Simulation summary

TiIrO4 (titanium iridium oxide) (Pmn21, No. 31), (010) facet, 9.1 Å slab by PBEsol (remark: doubtful: the average over energy may be far from the value at the Fermi level itself, and can even change the other way) -> density of states within about 0.2 eV of the Fermi energy 0.408 states/eV per atom